{"formula": "a-InGaZnO4 cooled at a rate of 3 × 10¹² K/s", "case": "O atom (bonded to 2 In, 1 Ga and 1 Zn; to 2 In and 1 Ga without the defect; 2.52 Å from the defect) at interstitial H (charge -1; as a hydroxyl; nearest metals Zn at 2.5 Å, Ga at 2.7 Å, Ga at 2.8 Å, Zn at 2.8 Å and In at 2.9 Å)", "xc": "r2SCAN meta-GGA", "remark": "not checked against measurements; a learned potential made the glass; metals trap two of the electrons, and in HSE06 such forms are almost never as stable as charge +1; without the cell's charged background, about 0.2 eV higher per unit of positive charge; with the core hole its sign may differ", "initial-state ΔBE(O 1s) vs. the O mean in the defect-free film [eV]": -0.53, "initial-state O 1s core-level binding energy shift relative to the same atom in the defect-free structure [eV]": -0.07}
{"formula": "a-InGaZnO (In:Ga:Zn = 3:2:1)", "case": "O atom (bonded to 1 In and 2 Ga; to 2 In and 2 Ga without the defect; 3.62 Å from the defect) at interstitial H (charge +1; as a hydroxyl; nearest metals In at 2.5 Å, In at 2.7 Å, In at 2.7 Å, In at 2.9 Å and Ga at 2.9 Å)", "xc": "r2SCAN meta-GGA", "remark": "not checked against measurements; a learned potential made the glass; without the cell's charged background, about 0.2 eV higher per unit of positive charge; with the core hole its sign may differ", "initial-state ΔBE(O 1s) vs. the O mean in the defect-free film [eV]": 0.58, "initial-state O 1s core-level binding energy shift relative to the same atom in the defect-free structure [eV]": 0.15}
{"formula": "a-InGaZnO (In:Ga:Zn = 3:1:2)", "case": "O atom (bonded to 1 In, 1 Ga and 1 Zn; 2.87 Å from the defect) at an O vacancy (charge +2; the missing O was bonded to 1 In and 3 Zn; nearest metals Zn at 2.2 Å, In at 2.3 Å, Zn at 2.5 Å, Zn at 2.5 Å and Zn at 3.4 Å)", "xc": "r2SCAN meta-GGA", "remark": "not checked against measurements; a learned potential made the glass; without the cell's charged background, about 0.2 eV higher per unit of positive charge; with the core hole its sign may differ", "initial-state ΔBE(O 1s) vs. the O mean in the defect-free film [eV]": -0.20, "initial-state O 1s core-level binding energy shift relative to the same atom in the defect-free structure [eV]": 0.23}
{"formula": "a-InGaZnO (In:Ga:Zn = 1:1:2)", "case": "O atom (bonded to 1 Ga and 2 Zn; 3.81 Å from the defect) at an O vacancy holding two H (charge 0; as two H on metals; the missing O was bonded to 2 In and 2 Zn; nearest metals Zn at 2.1 Å, Zn at 2.2 Å, In at 2.2 Å, In at 2.5 Å and Zn at 3.5 Å)", "xc": "r2SCAN meta-GGA", "remark": "not checked against measurements; a learned potential made the glass; with the core hole its sign may differ", "initial-state ΔBE(O 1s) vs. the O mean in the defect-free film [eV]": -0.28, "initial-state O 1s core-level binding energy shift relative to the same atom in the defect-free structure [eV]": -0.11}
{"formula": "a-GaZnO (Ga:Zn = 5:1)", "case": "O atom (bonded to 2 Ga and 1 Zn; 2.90 Å from the defect) at an O vacancy (charge +2; the missing O was bonded to 3 Ga; nearest metals Ga at 2.3 Å, Ga at 2.3 Å, Ga at 2.6 Å, Ga at 2.8 Å and Ga at 3.5 Å)", "xc": "r2SCAN meta-GGA", "remark": "not checked against measurements; a learned potential made the glass; without the cell's charged background, about 0.2 eV higher per unit of positive charge; with the core hole its sign may differ", "initial-state ΔBE(O 1s) vs. the O mean in the defect-free film [eV]": 0.18, "initial-state O 1s core-level binding energy shift relative to the same atom in the defect-free structure [eV]": 0.29}
{"formula": "a-InGaO (In:Ga = 1:2)", "case": "O atom (bonded to 3 Ga; 2.86 Å from the defect) at interstitial H (charge +1; as a hydroxyl; nearest metals Ga at 2.5 Å, Ga at 2.5 Å, Ga at 2.7 Å, Ga at 3.3 Å and Ga at 3.5 Å)", "xc": "r2SCAN meta-GGA", "remark": "not checked against measurements; a learned potential made the glass; without the cell's charged background, about 0.2 eV higher per unit of positive charge; with the core hole its sign may differ", "initial-state ΔBE(O 1s) vs. the O mean in the defect-free film [eV]": -0.26, "initial-state O 1s core-level binding energy shift relative to the same atom in the defect-free structure [eV]": 0.05}
{"formula": "a-InGaZnO (In:Ga:Zn = 2:1:1)", "case": "O atom (bonded to 1 In, 1 Ga and 1 Zn; 2.86 Å from the defect) at an O vacancy (charge 0; the missing O was bonded to 4 In; nearest metals In at 1.7 Å, In at 1.9 Å, In at 2.4 Å, In at 2.7 Å and In at 3.6 Å)", "xc": "r2SCAN meta-GGA", "remark": "not checked against measurements; a learned potential made the glass; with the core hole its sign may differ", "initial-state ΔBE(O 1s) vs. the O mean in the defect-free film [eV]": -0.17, "initial-state O 1s core-level binding energy shift relative to the same atom in the defect-free structure [eV]": 0.07}
{"formula": "a-InGaZnO (In:Ga:Zn = 1:3:6)", "case": "O atom (neighbours Zn at 1.86 Å (which has 3 O), Zn at 1.90 Å (4 O), Zn at 1.94 Å (4 O); 2.72 Å from the defect) at an O vacancy holding one H (charge -1; as H on metal; the missing O was bonded to 1 In, 1 Ga and 1 Zn; nearest metals Ga at 2.1 Å, Zn at 2.3 Å, Zn at 3.1 Å, In at 3.4 Å and Zn at 3.5 Å)", "xc": "r2SCAN meta-GGA", "remark": "not checked against measurements; a learned potential made the glass; it may ionize in a larger cell; metals trap two of the electrons, and in HSE06 such forms are almost never as stable as charge +1; without the cell's charged background, about 0.2 eV higher per unit of positive charge; with the core hole its sign may differ", "initial-state ΔBE(O 1s) vs. the O mean in the defect-free film [eV]": -0.14, "initial-state O 1s core-level binding energy shift relative to the same atom in the defect-free structure [eV]": 0.55}